{"compound": "cubic GaN", "system": "(001)-plane biaxial strain: -1.6%", "method": "r2SCAN", "strain-induced change in total energy [meV per atom]": 5.207, "mean in-plane normal stress in the tension-positive convention [GPa]": -4.589}
{"compound": "ordered Mg0.5Cd0.5Te", "space_group": "P-4m2", "system": "biaxially strained by +3% in the (001) plane, cell otherwise fixed", "method": "LDA", "strain-induced change in total energy [meV per atom]": 15.71, "mean in-plane normal stress in the tension-positive convention [GPa]": 2.426}
{"compound": "Zn2SSe", "space_group": "P-4m2", "system": "+2.4% biaxial strain in the (001) plane, other dimensions held", "method": "LAK", "strain-induced change in total energy [meV per atom]": 10.12, "mean in-plane normal stress in the tension-positive convention [GPa]": 3.101}
{"compound": "chalcopyrite CdSnAs2", "space_group": "I-42d", "system": "(110)-plane biaxial strain: +0.8%", "method": "MACE-MPA-0+D3(BJ) (machine-learned potential)", "strain-induced change in total energy [meV per atom]": 0.832, "mean in-plane normal stress in the tension-positive convention [GPa]": 0.592}
{"compound": "CaPb2SnTe4", "space_group": "P2/m", "system": "+1.2% uniaxial strain parallel to [001]", "method": "PBEsol", "strain-induced change in total energy [meV per atom]": 0.650, "axial stress under uniaxial loading (tensile positive) [GPa]": 0.539}
{"compound": "CdZn4S2Te3", "space_group": "R3m", "system": "(10-10)-plane biaxial strain: -0.8%", "method": "MACE-MPA-0+D3(BJ) (machine-learned potential)", "strain-induced change in total energy [meV per atom]": 0.845, "mean in-plane normal stress in the tension-positive convention [GPa]": -0.655}
{"compound": "InMoO4F", "space_group": "C2/m", "system": "+3% strain along the [001] axis, no transverse cell relaxation", "method": "PBEsol", "strain-induced change in total energy [meV per atom]": 1.103, "axial stress under uniaxial loading (tensile positive) [GPa]": 0.684}
{"compound": "alpha-As2Se3", "system": "-1% uniaxial strain parallel to [001]", "method": "LDA", "remark": "doubtful: it relaxed to a cell whose proportions differ from the given one's by over 8%", "strain-induced change in total energy [meV per atom]": 0.680, "axial stress under uniaxial loading (tensile positive) [GPa]": -0.920}
{"compound": "Ag5BrI4", "space_group": "I4/mmm", "system": "+1% biaxial strain in the (110) plane", "method": "r2SCAN", "strain-induced change in total energy [meV per atom]": 0.938, "mean in-plane normal stress in the tension-positive convention [GPa]": 0.522}
{"compound": "Si2CGe", "space_group": "Fmm2", "system": "-2.4% strain along the [001] axis, no transverse cell relaxation", "method": "HSE06", "strain-induced change in total energy [meV per atom]": 6.631, "axial stress under uniaxial loading (tensile positive) [GPa]": -5.468}
{"compound": "Cs2RbTlCl4", "space_group": "I4/mmm", "system": "+2% uniaxial strain parallel to [001]", "method": "r²SCAN+D3(BJ)-ATM", "strain-induced change in total energy [meV per atom]": 1.735, "axial stress under uniaxial loading (tensile positive) [GPa]": 0.690}
{"compound": "SnPbGe2Si8", "space_group": "P1", "system": "(010)-plane biaxial strain: +1.2%", "method": "r2SCAN", "strain-induced change in total energy [meV per atom]": 3.407, "mean in-plane normal stress in the tension-positive convention [GPa]": 1.955}
{"compound": "Ga3P2As", "space_group": "P3m1", "system": "(0001)-plane biaxial strain: -2.25%", "method": "PBEsol", "strain-induced change in total energy [meV per atom]": 13.22, "mean in-plane normal stress in the tension-positive convention [GPa]": -4.509}
{"compound": "ScGa2AlN4", "space_group": "P-42m", "system": "biaxially strained by -2.4% in the (100) plane, cell otherwise fixed", "method": "r2SCAN", "strain-induced change in total energy [meV per atom]": 18.10, "mean in-plane normal stress in the tension-positive convention [GPa]": -10.39}
{"compound": "ordered Si0.5Ge0.5", "space_group": "P3m1", "system": "(0001)-plane biaxial strain: +3%", "method": "GFN1-xTB (tight binding)", "strain-induced change in total energy [meV per atom]": 19.19, "mean in-plane normal stress in the tension-positive convention [GPa]": 4.152}
{"compound": "BN", "space_group": "F-43m", "system": "under +1.5% shear between [110] and [001]", "method": "PBEsol", "strain-induced change in total energy [meV per atom]": 1.880, "stress in shear [GPa]": 6.842}
{"compound": "Ba2PbF6", "space_group": "Immm", "system": "(010)-plane biaxial strain: -0.8%", "method": "MS-B86bl", "strain-induced change in total energy [meV per atom]": 1.020, "mean in-plane normal stress in the tension-positive convention [GPa]": -0.763}
{"compound": "alpha-AgGaO2", "space_group": "R-3m", "system": "-3% uniaxial strain parallel to [0001]", "method": "LDA", "strain-induced change in total energy [meV per atom]": 14.51, "axial stress under uniaxial loading (tensile positive) [GPa]": -13.18}
{"compound": "CaMgAu2", "space_group": "P4/mmm", "system": "+1.2% shear strain between [100] and [001]", "method": "PET-MAD-S 1.6 (machine-learned potential)", "strain-induced change in total energy [meV per atom]": 0.287, "stress in shear [GPa]": 0.375}
{"compound": "rock-salt ScS", "system": "+3.6% uniaxial strain parallel to [110]", "method": "PET-OMat-S (machine-learned potential)", "strain-induced change in total energy [meV per atom]": 5.650, "axial stress under uniaxial loading (tensile positive) [GPa]": 3.068}
{"compound": "ScInGa2N4", "space_group": "P2/m", "system": "+3% uniaxial strain along [001]", "method": "r2SCAN", "strain-induced change in total energy [meV per atom]": 8.302, "axial stress under uniaxial loading (tensile positive) [GPa]": 8.112}
{"compound": "rock-salt NaF", "space_group": "Fm-3m", "system": "(111)-plane biaxial strain: +3%", "method": "r2SCAN", "strain-induced change in total energy [meV per atom]": 6.196, "mean in-plane normal stress in the tension-positive convention [GPa]": 2.823}
{"compound": "Ca2In3GaTe8", "space_group": "Pm", "system": "(010)-plane biaxial strain: +2.4%", "method": "optPBE-vdW", "strain-induced change in total energy [meV per atom]": 6.871, "mean in-plane normal stress in the tension-positive convention [GPa]": 1.283}
{"compound": "CaZrN2", "space_group": "R-3m", "system": "(0001)-plane biaxial strain: +1%", "method": "AM05", "strain-induced change in total energy [meV per atom]": 3.292, "mean in-plane normal stress in the tension-positive convention [GPa]": 4.139}